lithium thallium copper chloride (Li2TlCuCl4) (space group I-42m) was studied in DFT (r2SCAN), where its magnetic moment equals 0.00 μB/atom.